Computed values

## pair of neutral Ba and Hf atoms in vacuum, lowest electronic state found, relative to the separate atoms
scalar-relativistic CCSD(T) results
remark: not checked against measurements; lacks spin-orbit coupling, which matters here
interatomic potential at 1.8 Å: 13.53 eV
interatomic potential at 2 Å: 5.840 eV
interatomic potential at 2.2 Å: 2.230 eV
interatomic potential at 2.4 Å: 0.716 eV
interatomic potential at 2.6 Å: 0.216 eV

## rutile SnO2 (P42/mnm), Mo on Sn's site, charge +2, no free-carrier scattering, 1e20 defects/cm³, averaged over directions
PBEsol (partly with r2SCAN force constants) + T-matrix and Boltzmann transport results
remark: the same calculation in r2SCAN missed its lab check on dopants that give free carriers; the defect's scattering is probably a little low; the change in the bonds probably reaches beyond the atoms calculated
κ_lat at 300 K with the defect modeled as a pure force-constant perturbation: 27.3 W/m-K

## gallium zinc oxide (amorphous, 1 Ga per 2 Zn), O atom (bonded to 2 Ga and 2 Zn; 2.89 Å from the defect) at interstitial H (charge -1; as H on metal; nearest metals Ga at 1.6 Å, Zn at 1.8 Å, Zn at 2.8 Å, Ga at 2.9 Å and Ga at 2.9 Å)
HSE06 on r2SCAN geometries results
remark: such values missed their lab check; a learned potential made the glass; usually not the lowest form at this charge
¹⁷O NMR quadrupolar coupling parameter C_Q: 3.42 MHz

## ionization equilibrium [WO₂(C₆H₄O₂)(OH)(H₂O)]⁻ ⇌ H⁺ + [WO₃(C₆H₄O₂)(H₂O)]²⁻ in water, ligand, in any protonation state: catecholate
LC-ωPBE-D3(BJ)/SMD//B3LYP-D4 with no outer waters and a literature proton hydration energy results
remark: the same calculation in ωB97M-V/SMD missed its lab check; the method's mean absolute error on like measurements is 4.1 log units
pKa (25 °C): 13.1

## near-interface O vacancy in interface model 2 of SiO₂ on Si(001), 5.2 Å into the amorphous SiO2 from interface 1, at a site bonded to 2 Si
TASK results
remark: one site in one model; shallow levels aren't counted
stable charge state throughout the Si band gap: 0.00 e

## W (Im-3m), randomly placed interstitial N atoms, 3.0 per 100 lattice sites, atoms at rest, averaged over directions
PBEsol + Kubo-Greenwood results
remark: not checked against measurements; spin-orbit coupling, which is left out, would probably raise it
residual resistivity ρ_0: 22.6 μΩ·cm
residual electrical resistivity normalized by defect concentration: 7.5 μΩ cm per % of sites

## slab model of the monoclinic ZrO₂ (010) surface (P21/c, free-standing, 6 cation layers), with 4 H2O taken up on each face per 27 Å² cell
HSE06 on r2SCAN+rVV10 geometries results
remark: not checked against measurements
relative energy ΔE taking the bulk m-phase (P21/c) and isolated H₂O at 0 K as zero: -201.3 meV per cation

## bare Cu(111), one impact of a neutral 50 eV Ar atom, incident along the normal, aimed at a point 0.1 Å from the highest Cu atom, on a line that passes 0.10 Å from Cu at the top and 1.36 Å from Cu 2.1 Å below the top, slab at 0 K
r2SCAN+rVV10 on r2SCAN geometries results
remark: not checked against measurements; a longer run might end differently; one trajectory, not a mean; too near zero to tell its sign
post-impact energy of the relaxed slab and all species leaving it, kinetic energy excluded, with respect to the original slab and the isolated projectile: 0.07 eV

## single W adatom on a free-standing pristine hexagonal SiO₂ bilayer
rev-vdW-DF2 on r2SCAN+rVV10 geometries results
remark: not checked against measurements; the top is a crossing of two electronic states; a lower site may be missing; a trap on the path costs more to leave; assumes that the spin changes freely
activation energy for penetration of the sheet from the site where it lands: 1.09 eV

## amorphous In-Ga-Zn-O (In:Ga:Zn = 5:1:6), In atom (bonded to 6 O; 3.16 Å from the defect) at interstitial H (charge -1; as H on metal; nearest metals Ga at 1.6 Å, Ga at 2.4 Å, Zn at 2.4 Å, Zn at 2.9 Å and In at 3.2 Å)
HSE06 on r2SCAN geometries results
remark: such values missed their lab check, which had only other elements; a learned potential made the glass; usually not the lowest form at this charge; the sign means little, as η is near 1
nuclear quadrupole interaction constant C_Q(¹¹⁵In): -249 MHz

## Al(CH3CH(CH2)CH3)3 adsorbed on Al-terminated θ-CuAl2(001) precovered with 1.6 CH3CH(CH2)CH3 per nm², 1.83 nm² cell
r2SCAN+rVV10//rev-vdW-DF2 results
remark: the same calculation in rev-vdW-DF2 missed its lab check on clean surfaces; the layer rearranges into a lower form than its reference; an adsorbed state may be short-lived; it may split as it lands
surface binding energy of the adsorbate, E_b (negative if bound): -1.64 eV

## the gas-phase dissociation AlHF⁻ → AlH + F⁻
ωB97M-V//ωB97X-D3(BJ) results
remark: not checked against measurements
reaction energy for dissociation at 0 K: 3.15 eV

## wurtzite-type Al₀.₆₇Sc₀.₃₃N with boron substituted on 16.7% of the cation sites, (0001) film at 0% biaxial strain, one quasi-random Al24Sc16B8N48 cell, uniform polarization reversal through the layered hexagonal structure
DFT-PBEsol results
remark: not checked against measurements
switching barrier E_b: 200.9 meV per formula unit
E_reversed − E_initial (dopants fixed in place): 32.8 meV per formula unit

## Ni5Ga3 (Cmmm), with the a axis shorter than b
r2SCAN+SOC results
remark: not checked against measurements
specific Sharvin conductance, (001) plane: 0.587 ×10¹⁵ S/m²
specific Sharvin conductance, (100) plane: 0.644 ×10¹⁵ S/m²
specific Sharvin conductance, (010) plane: 0.483 ×10¹⁵ S/m²
specific Sharvin conductance, (110) plane: 0.568 ×10¹⁵ S/m²
specific Sharvin conductance, (101) plane: 0.591 ×10¹⁵ S/m²
specific Sharvin conductance, (011) plane: 0.578 ×10¹⁵ S/m²

## amorphous SiC:H with a hydrogen content of 42 at.% (simulation cell Si₄₀C₄₄H₆₀), one NH3 molecule, at one cell's bottleneck, centred 1.47 Å from the nearest atom of the undisturbed glass, closest contact H to H 1.69 Å
PBE0-D3(BJ) on r2SCAN+rVV10 geometries results
remark: not checked against measurements; the glass is a bond-switching model; a lower path may be missing
permeation energy barrier ΔE_perm (top of the easiest pathway through the glass, with the free gas as zero): 0.77 eV
energy barrier for diffusion along the easiest path through the glass (highest point minus lowest-energy site): 1.21 eV

## 4H-SiC, molybdenum substitutional on silicon, on the quasi-cubic site of Si, net spin 0 μB at charge +2 and 1 μB at charge +1
DD-r2SCAN + one-dimensional multiphonon theory with HSE06 coupling results
remark: such values missed their lab check badly, and real capture can be far faster
hole trapping cross-section at 300 K, direct multiphonon mechanism, trap charge +1 before capture: 1.8e-19 cm²

## interstitial Rh atom in fluorinated silicate glass (SiOF) containing 7% F, charge +3, mean over cells' lowest sites
DFT (r2SCAN) results
remark: the glass is a bond-switching model
electrons lost by Rh according to Bader charge analysis: 1.43 e
spin moment of the whole cell (N↑ − N↓): 0 μB

## Sc-doped layered hexagonal GaN (8.33% of cation sites, layers held flat), clamped to the wurtzite phase's (0001) plane at 0% biaxial strain, one quasi-random Ga44Sc4N48 cell
HSE06 on r2SCAN+rVV10 geometries results
remark: not checked against measurements
E_VBM − E_VBM(wurtzite film), aligned at the anions: 0.42 eV
CBM relative to the wurtzite film's CBM (anion-aligned): 0.26 eV

## V_O in amorphous In-Ga-O (In:Ga = 2:1 at. ratio), 180-atom sample no. 1
HISS results
remark: a learned potential made the glass; not checked against measurements
percolation barrier for migration, referenced to the deepest site, charge +2: 1.38 eV

## HCOOH + Cl → HCOO + HCl reaction with all species adsorbed on Mo(111)
harmonic transition-state theory on rev-vdW-DF2 results
remark: this method missed its lab check on barriers; freeing the products takes more than this barrier; no saddle, and the path may rise further; a reactant or product has no intact minimum
log₁₀(k_1/s⁻¹), forward step, per site with θ = 1 for each adsorbed reactant, T = 200 °C: 1.1
log₁₀(k_1/s⁻¹), forward step, per site with θ = 1 for each adsorbed reactant, T = 300 °C: 3.0
log₁₀(k_1/s⁻¹), forward step, per site with θ = 1 for each adsorbed reactant, T = 400 °C: 4.4

## water-induced Si-C bond scission in the Si(CH₂SiH₃)₂F-CH₂SiH₃ cluster model of SiC or SiCO in aqueous solution, 3 further explicit waters, in pure water, associative path
ωB97M-V/C-PCM//B3LYP-D4 results
remark: this method missed its lab check; the change with temperature is unreliable
common logarithm of the transition-state theory (TST) rate per bond per second in pure water at 80 °C: -16.8
common logarithm of the transition-state theory (TST) rate per bond per second in pure water at 160 °C: -12.9

## hcp Ru(0001) / 7 atomic planes of hcp Ti(0001) / hcp Ru(0001) junction, listed from the bottom up, matched at 16:13:16 surface cells, strained by up to 1.5%, each crystal's close-packed rows turned from the last one's by 14° then 14°
DFT (r2SCAN) results
remark: an idealized interface
Ti–Ru interlayer distance (Ru on top): 2.15 Å
shortest titanium–ruthenium distance between the titanium and the ruthenium on top of it: 2.32 Å

## MoS₂ nanosheet one layer thick, carrying 11.5 H adatoms per square nanometre, reaction 1/2 H2(g) → H(surface), 1.40 nm² cell
rev-vdW-DF2//r2SCAN+rVV10 results
remark: not checked against measurements; a rebuilt layer, which a real surface needn't reach
average reaction energy from zero to this coverage: 0.85 eV
mean reaction energy between 8.6 nm⁻² and this coverage: 0.72 eV

## (001) face of bare monoclinic HfO₂, ordered monolayer of the thiol C10H5F17S (R-SH → RS* + H*, R = 1H,1H,2H,2H-perfluorodecyl, H* on a surface anion)
optB88-vdW on rev-vdW-DF2 geometries results
remark: not checked against measurements; a small difference, which magnifies errors
differential reaction energy per molecule from 1.90 to 2.53 molecules/nm² (negative = favorable): -2.3 eV
differential reaction energy per molecule from 2.53 to 3.79 molecules/nm² (negative = favorable): -2.7 eV